Compound	Space group	Theory	Lowest optical phonon at the zone centre (negative if imaginary) [cm⁻¹]
Cd2SnO4	Pbam	PBE	70.91